1. NH₂/H-terminated AlN(101̄0) (one NH₂ per surface Al, one H per surface N), etch step *Al + *NH2 + HCl(g) + H2O(g) → *Al-Cl + H2O(g) + NH3(g) (HCl turning NH2 into NH3, with H2O as the proton's relay), 0.93 nm² cell: r2SCAN+rVV10 ZPE(separated products) − ZPE(separated reactants) 0.07 eV
2. monoclinic HfO₂, niobium–zirconium complex (Nb_Hf–Zr_Hf), charge 0, spin 1/2, about C1 symmetry, nucleus: Hf with 7 O at 2.04 to 2.24 Å, 3.41 Å from the atom with the most spin: DD-PBE0 on HSE06 geometries (remark: hardly checked against measurements for such a metal; the isotropic part lacks core polarization) isotropic component of the ¹⁷⁷Hf hyperfine tensor 20.3 MHz, ¹⁷⁷Hf anisotropic hyperfine parameter b (A∥ = a + 2b) 0.47 MHz
3. m-ZrO₂, substitutional lanthanum on the zirconium site, net spin 2 μB at charge +1 and 1 μB at charge 0: hybrid DFT (HSE06) (remark: the same atoms are lower as another defect; from an extrapolated curve; such barriers missed their lab check, and real ones can be far lower) classical thermal barrier for electron capture from the 1D configuration-coordinate model, starting charge state +1 1.85 eV, Marcus electron-capture barrier, q = +1 2.41 eV
4. NbAl₃ (I4/mmm, #139), Y impurity, rich limits set by the pure elements or spontaneous vacancies, ignoring other compounds: DFT (r2SCAN) (remark: this method missed its lab check) equilibrium activation energy Q for diffusion via Al vacancies in the Nb-rich limit, measured from its lowest-energy site 3.27 eV, equilibrium activation energy Q for diffusion via Al vacancies in the Al-rich limit, measured from its lowest-energy site 6.21 eV
5. HfZrO₄ (Pc, #7), yttrium–hydrogen complex (Y_Hf–Hᵢ), polar orthorhombic phase, Hf and Zr in alternate (001) planes, charge -1, spin 1/2, about C1 symmetry, nucleus: Zr with 7 O at 2.03 to 2.30 Å, 3.55 Å from the atom with the most spin: hybrid DFT (HSE06) (remark: hardly checked against measurements for such a metal; this charge is never the stable one; much of the isotropic part may be the PAW potential's error; the isotropic part is numerically unsure by about 3 MHz; the orbital term is left out, and may be large; the isotropic part lacks core polarization) ⁹¹Zr Fermi contact term A_iso -11.8 MHz
6. C-type Y₂O₃, substitutional manganese on the yttrium site, charge -1, spin 5/2, on the Y site with 6 O at a mean 2.28 Å, about S6 symmetry, nucleus: Mn with 6 O at 2.30 Å, part of the defect and with the most spin: PBEsol on HSE06 geometries (remark: transition-metal guests' couplings missed their lab check; the orbital term is left out, and may be large) isotropic hyperfine constant a of ⁵⁵Mn -128 MHz, axial hyperfine constant b(⁵⁵Mn) (A∥ = A_iso + 2b) -1.32 MHz
7. Ga on W's site in amorphous WSi2, mean over sites: RPBE on r2SCAN geometries (remark: not checked against measurements; a learned potential made the glass) substitution energy relative to bulk Ga and bulk W 1.45 eV
8. GaAs, substitutional silver on the gallium site, charge -1, spin 1/2, about C1 symmetry, nucleus: As with 3 Ga at 2.42 to 2.44 Å and 1 Ag at 2.55 Å, with the most spin: r2SCAN on HSE06 geometries (remark: sensitive to the k-mesh; the isotropic part lacks core polarization; in a test radical the isotropic part was over 25% off the all-electron value) A_iso(⁷⁵As) 134 MHz, axial hyperfine interaction parameter b for ⁷⁵As (where A∥ = a + 2b) 92.3 MHz
9. alpha-Al2O3 (R-3c), Hf on Al's site next to a vacancy of O, charge -2, spin 1/2, about C1 symmetry, nucleus: O with 4 Al at 1.86 to 2.03 Å, 3.39 Å from the atom with the most spin: PBEsol on HSE06 geometries ¹⁷O isotropic hyperfine coupling constant -48.5 MHz, axial component of the ¹⁷O hyperfine tensor, (A∥ − A_iso)/2 -4.82 MHz, CQ(¹⁷O) 1.82 MHz, integrated spin magnetization in the atom's Voronoi volume 0.040 electrons
10. tetragonal PbTiO₃(001) thin film (space group P4mm) with iridium (001) top and bottom electrodes shorted together, 16 cation planes thick, ending in TiO2 below and PbO above, fcc Ir strained to fit the film, abrupt single-domain model, polarized away from the top interface: r2SCAN+rVV10 (remark: not checked against measurements; carriers spilled into the film in r2SCAN+rVV10, so barriers and fields reflect a pinned band edge, not the interface) fraction of the bulk out-of-plane polarization retained at the center of the film 76 %
11. F-43m GaP containing 7.7×10²⁰ cm⁻³ of Sn_Ga defects (3.12% of Ga sites), periodic array of neutral dopants, at the undoped r2SCAN lattice, no spin-orbit coupling: TASK on r2SCAN geometries (remark: not checked against measurements) ΔE of the lowest split CBM level (doped minus undoped) -0.109 eV, spectral weight of the lowest level of the split conduction band edge 82 %, doping-induced energy shift of the second level from the bottom of the split CB edge manifold 0.057 eV, Bloch spectral weight of the next-to-lowest level of the split CB edge 7 %, change in energy on doping of the third-lowest component of the split conduction band edge 0.243 eV, spectral weight of the third-lowest level of the split bottom of the conduction band 9 %
12. CoSi (P2₁3, #198), iodine interstitial, I takes a site of Si and pushes that atom out, under 1 bar each of HI and H2, if no compound forms: RPBE on rescaled r2SCAN geometries (remark: not checked against measurements; the small cell strains the interstitial, raising its energy) common logarithm of the equilibrium I-to-host atom ratio in solid solution at 100 °C -156.9, common logarithm of the equilibrium I-to-host atom ratio in solid solution at 400 °C -89.4, common logarithm of the equilibrium I-to-host atom ratio in solid solution at 800 °C -58.0
13. TS of the protolysis BI(CH₃)₂(g) + HI(g) → BI₂CH₃(g) + CH₄(g), singlet path: ωB97X-D3(BJ) imaginary-mode wavenumber (magnitude) 899 1/cm, B–H distance for the extra bond between the two reactants 1.42 Å, Mayer bond order of the additional B–H bond between the two reactants 0.25, Hirshfeld fragment charge (first reactant) -0.04 e
14. TiAl (P4/mmm, #123), Br at a vacancy trap on the Ti sublattice, Br next to 4 Ti and 8 Al, including the vacancy's formation, Br taken from HBr with release of H2, removed Ti referred to the pure element: DFT (r2SCAN) (remark: not checked against measurements; run without spin, though r2SCAN would give the crystal moments) heat of solution without zero-point correction 2.86 eV, ZPE-corrected solution energy 2.85 eV
15. gallium zinc oxide (amorphous, 1 Ga per 2 Zn), Zn atom (bonded to 4 O at 1.93 to 2.07 Å), defect-free, quenched sample 6: HSE06 on r2SCAN geometries (remark: such values missed their lab check; a learned potential made the glass) electric quadrupole interaction constant C_Q(⁶⁷Zn) 21.7 MHz
16. O-site N near the a-Al₂O₃/a-InGaZn₄O₇ interface, 2.3 Å into the amorphous Al2O3 from interface 1, at a site bonded to 4 Al: HISS (remark: one site in one model; shallow levels aren't counted; includes a wider rearrangement of the stack; a more oxidized form may be more stable) stable charge state at the VBM of amorphous InGaZn₄O₇ 5 e, stable charge state at the CBM of amorphous InGaZn₄O₇ -1 e